## AlCuF₆ (space group P3, no. 143)
HSE06 hybrid DFT results
remark: doubtful
largest atomic spin magnetic moment: 1.277 μ_B

## Ta2N (space group P-31m), -2.4% uniaxial strain along [1-100]
r2SCAN meta-GGA results
DOS within ~0.2 eV of EF: 0.335 states/eV per atom
axial stress under uniaxial loading (tensile positive): -8.710 GPa